Computed values

When SrCa3O4 (Cmmm) (temperature: 300, grain: 20) is calculated with HSE06, the BTE-predicted c-direction phonon thermal conductivity κph at room temperature in HSE06 is 10.12 W/m-K. We ran HSE06 on spinel In2O4Zn (Fd-3m) (temperature: 300) and found that its BTE-predicted c-direction phonon thermal conductivity κph at room temperature in HSE06 is 17.09 W/m-K. We ran HSE06 on CuHg2InS4 (I-4) (temperature: 300) and found that its BTE-predicted c-direction phonon thermal conductivity κph at room temperature in HSE06 is 1.64 W/m-K. When BaGeMg3N4 (P-1) (temperature: 300) is calculated with HSE06, the BTE-predicted c-direction phonon thermal conductivity κph at room temperature in HSE06 is 4.89 W/m-K and the ΔκL/κL from natural to isotopically pure composition (HSE06, 300 K) is 1.4 %.